InGaZnO4 (amorphous, bare surface), surface Ga atom (bonded to 3 O, and to Cl of the adsorbate; 1.2 Å below the adsorbate-free surface's top heavy atom) beside intact adsorbed TaCl5, coverage 0.86 per nm² by PBEsol ΔSCF on r2SCAN+rVV10 geometries (remark: its lab check passed, but had no case like this; one small patch, and a learned potential made the glass; partly dissociated, with a bond stretched by over 18%; a bond of the surface opens) → Ga 2p3/2 BE shift from the substrate signal 0.94 eV